Simulation summary

Formula  Case  Functional  Remark  Surface stress f_xx (x along the 3.10 Å cell edge, tensile > 0) [N/m]  Surface stress f_⊥ (perpendicular to the 3.10 Å cell edge, positive for tension) [N/m]  Shear surface stress along the 3.10 Å cell edge (absolute value) [N/m]
3-cation-layer free-standing (10-10) slab of hexagonal wurtzite AlN (P63mc)  bare  r2SCAN+rVV10  not checked against measurements; it may have no barrier to the lower form; only metastable  -2.88  -1.23  0.00